Calculated properties

DFT-LDA predicts that the (110) face of chalcopyrite CuInSe₂ (I4̄2d) (film 4.1 angstroms in thickness) (remark: doubtful: it includes the strain energy of another functional's geometry) has a surface energy of 0.45 J/m².